First-principles data

Task: estimate the rMS-RPBEl result for LaHgSi (I4_1md, tetragonal).
Answer: volume 25 Å³/atom

Q: What does BEEF-vdW give for Ge2Sn3S4Se6 (P3m1, trigonal) (remark: doubtful: the gap is so narrow that the bands may be crossed or inverted)?
A: The calculated smallest direct gap is 0.228 eV.

Q: What does BLYP give for ScTiCo4Al2 (P4/mmm)?
A: The volume is 13 Å³/atom.

Q: What does SevenNet-0 (machine-learned potential) give for Cr2W (Fmmm)?
A: The highest zone-centre vibration of the computed cell is 234.4 cm⁻¹.

Task: estimate the hybrid DFT (HSE06) result for K3F2Cl (P-3m1).
Answer: calculated band gap 6.2 eV

Task: estimate the rev-vdW-DF2 result for Nb2Se (P4/nmm, tetragonal).
Answer: energy of formation -0.5 eV/atom

Q: What does BEEF-vdW give for HfZr2Se6 (P-31m)?
A: The volume is 28 Å³/atom.

Q: What does DFT (r2SCAN) give for Y3Ru2Au (P4/mmm, tetragonal) (remark: doubtful)?
A: The density of states within about 0.2 eV of the Fermi level is 0.508 states/eV per atom.